First-principles data

Q: What does PBEsol give for BaRh₂Sn in P6₃/mmc, #194 (-3% (10-10) biaxial strain, out-of-plane dimension fixed) (remark: doubtful)?
A: The electronic density of states near the Fermi level (within about 0.2 eV) is 0.463 states/eV per atom.

Task: estimate the WC result for TaMo2S4 in C2/m (on the lattice of VMo2S4).
Answer: electronic density of states near the Fermi level (within about 0.2 eV) 0.544 states/eV per atom

Task: estimate the r2SCAN result for CoNiFe₆ in Cmmm, #65 (strained +2.25% in shear between [010] and [100]).
Answer: electronic density of states near the Fermi level (within about 0.2 eV) 0.593 states/eV per atom, spin polarization around the Fermi energy -55.90 %, maximum local spin moment 2.855 μB, strain energy 2.205 meV/atom and σ_shear 2.713 GPa

Q: What does PBEsol give for RuCu₃Ti₅ in I-4m2, #119?
A: The electronic density of states near the Fermi level (within about 0.2 eV) is 1.358 states/eV per atom.